Computed values

Q: What does DFT-r2SCAN give for ordered Ta0.5Nb0.5C [No. 164] (pressure: 8 GPa)?
A: The lattice parameter a is 3.658 angstrom, the c lattice constant is 8.791 angstrom, the D_calc is 9.709 g/cm^3, the average nearest-neighbour interatomic distance is 2.112 angstrom, the minimum first-shell coordination distance d_min of C is 2.112 angstrom and the largest C–ligand distance in the first coordination shell is 2.211 angstrom.

Task: estimate the r2SCAN+rVV10 result for GaNi5Se2 [No. 139].
Answer: lattice parameter a 3.549 angstrom, c lattice constant 18.30 angstrom, D_calc 7.508 g/cm^3, average nearest-neighbour interatomic distance 2.353 angstrom, minimum first-shell coordination distance d_min of Ga 2.502 angstrom and largest Ga–ligand distance in the first coordination shell 2.509 angstrom